DFT results

GGA-PBE run on V3O2N2H (space group P-6m2, No. 187) finished: formation energy per atom = -1.51 eV atom⁻¹